{"compound": "Sr2RhPdBi2", "space_group": "Ibam", "method": "r2SCAN+rVV10", "absolute value of the spin moment μ_S at the Rh site (SOC included) [Bohr magnetons]": 0.46}
{"compound": "Li4FeTeO6", "space_group": "C2", "method": "r2SCAN+U", "absolute value of the spin moment μ_S at the Fe site (SOC included) [Bohr magnetons]": 3.45, "total spin moment M_spin with spin–orbit coupling (SOC) [μB per formula unit]": 4.00}